First-principles data

- CrAlBr6, sheet: PBEsol mean distance to the nearest neighbour 2.486 Å, height between the outermost atoms 2.862 Å, lattice constant a 6.321 Å, mean distance from the Al site to its 6 nearest neighbours 2.495 Å
- hexagonal close-packed Pt, +4.5% biaxial strain in the (0001) plane, other dimensions held: PBEsol mean distance to the nearest neighbour 2.850 Å, shortest distance from Pt to its first shell of neighbours 2.850 Å, longest distance from Pt to its first shell of neighbours 2.866 Å
- Zr5CN4 (C2/m, #12), +1.6% biaxial strain in the (100) plane, other dimensions held: r2SCAN mean distance to the nearest neighbour 2.298 Å, shortest distance from Zr to its first shell of neighbours 2.282 Å, longest distance from Zr to its first shell of neighbours 2.378 Å
- CaMnBi2 (P4/nmm, #129), +4.5% shear strain between [110] and [001]: PBE (remark: not the ground state) mean distance to the nearest neighbour 3.046 Å, shortest distance from Mn to its first shell of neighbours 2.812 Å, longest distance from Mn to its first shell of neighbours 2.813 Å
- AlBO3 (R-3c, #167), on the lattice of GaBO3: r2SCAN mean distance to the nearest neighbour 1.515 Å, mean distance from the Al site to its 6 nearest neighbours 1.988 Å
- ZrCrN2 (P4/mmm, #123), on the lattice of ZrTiN2: PBE mean distance to the nearest neighbour 2.218 Å, mean distance from the Cr site to its 6 nearest neighbours 2.225 Å
- BaMnSb2 (I4/mmm, #139), +1.5% uniaxial strain along [110], other dimensions held: PBE mean distance to the nearest neighbour 3.063 Å, shortest distance from Mn to its first shell of neighbours 2.745 Å, longest distance from Mn to its first shell of neighbours 2.745 Å
- Mg5ZnO6 (C2/m, #12), +4.5% shear strain between [001] and [010]: PBEsol mean distance to the nearest neighbour 2.063 Å, shortest distance from O to its first shell of neighbours 2.059 Å, longest distance from O to its first shell of neighbours 2.199 Å
- ScVAlAs (Pm, #6), +3.38% shear strain between [100] and [010]: PBEsol mean distance to the nearest neighbour 2.543 Å, shortest distance from V to its first shell of neighbours 2.596 Å, longest distance from V to its first shell of neighbours 2.907 Å
- MoPAs (Cm), +2.4% uniaxial strain along [100], other dimensions held: r2SCAN mean distance to the nearest neighbour 2.481 Å, shortest distance from Mo to its first shell of neighbours 2.490 Å, longest distance from Mo to its first shell of neighbours 3.247 Å
- C54 TiGe2 (Fddd, #70), +1.5% shear strain between [001] and [010]: PBEsol mean distance to the nearest neighbour 2.608 Å, shortest distance from Ti to its first shell of neighbours 2.608 Å, longest distance from Ti to its first shell of neighbours 2.883 Å
- SnCd3Se2Te2 (P4mm, #99), +3% biaxial strain in the (001) plane, other dimensions held: rev-vdW-DF2 mean distance to the nearest neighbour 2.881 Å, shortest distance from Se to its first shell of neighbours 2.815 Å, longest distance from Se to its first shell of neighbours 3.079 Å
- ScInO3 (R32, #155), +1% uniaxial strain along [1-100], other dimensions held: PBEsol mean distance to the nearest neighbour 2.098 Å, shortest distance from Sc to its first shell of neighbours 2.070 Å, longest distance from Sc to its first shell of neighbours 2.194 Å
- Sn5S3Se7 (Cm), +1.2% shear strain between [010] and [100]: PBE+D3(BJ) mean distance to the nearest neighbour 2.650 Å, shortest distance from Sn to its first shell of neighbours 2.599 Å, longest distance from Sn to its first shell of neighbours 2.744 Å
- ZrVN2 (P-3m1, #164), -4.5% biaxial strain in the (0001) plane, other dimensions held: PBEsol mean distance to the nearest neighbour 2.072 Å, shortest distance from V to its first shell of neighbours 2.014 Å, longest distance from V to its first shell of neighbours 2.014 Å
- Li2VCrO4 (C2/m, #12), +3% uniaxial strain along [001], other dimensions held: PBE mean distance to the nearest neighbour 2.045 Å, shortest distance from O to its first shell of neighbours 2.011 Å, longest distance from O to its first shell of neighbours 2.207 Å
- TiV2NbO8 (Pm), +6.75% shear strain between [010] and [100]: PBE mean distance to the nearest neighbour 1.861 Å
- MoSeTe, sheet, +1% biaxial strain in its plane: PBE mean distance to the nearest neighbour 2.618 Å, height between the outermost atoms 3.454 Å, shortest distance from Te to its first shell of neighbours 2.724 Å, longest distance from Te to its first shell of neighbours 2.724 Å
- M'-type DyTaO4, -3% uniaxial strain along [010], other dimensions held: PBEsol (remark: not the ground state) mean distance to the nearest neighbour 1.975 Å, shortest distance from Ta to its first shell of neighbours 1.872 Å, longest distance from Ta to its first shell of neighbours 2.190 Å
- B4N3P (Cm), +1.2% shear strain between [010] and [100]: r2SCAN mean distance to the nearest neighbour 1.628 Å, shortest distance from B to its first shell of neighbours 1.580 Å, longest distance from B to its first shell of neighbours 1.796 Å
- WMoSTe3 (P3m1, #156), +2% uniaxial strain along [11-20], other dimensions held: rev-vdW-DF2 mean distance to the nearest neighbour 2.632 Å, shortest distance from S to its first shell of neighbours 2.461 Å, longest distance from S to its first shell of neighbours 2.475 Å
- TiTe2 (P63/mmc, #194), on the lattice of MoTe2: rev-vdW-DF2 mean distance to the nearest neighbour 2.756 Å, mean distance from the Ti site to its 6 nearest neighbours 2.756 Å
- Fe7W (Im-3m), +2.25% shear strain between [110] and [001]: PBEsol mean distance to the nearest neighbour 2.444 Å, shortest distance from W to its first shell of neighbours 2.444 Å, longest distance from W to its first shell of neighbours 2.496 Å
- marcasite FeS2 (Pnnm), +2% biaxial strain in the (001) plane, other dimensions held: LDA mean distance to the nearest neighbour 2.217 Å, shortest distance from Fe to its first shell of neighbours 2.217 Å, longest distance from Fe to its first shell of neighbours 2.223 Å